## CuAu-ordered CuAlSe2 (space group P-4m2), +1.6% uniaxial strain along [110]
LDA results
theoretical band gap E_g: 1.0 eV
observed: unstrained CuAlSe2 (chalcopyrite, I-42d): band gap = 2.7 eV (direct)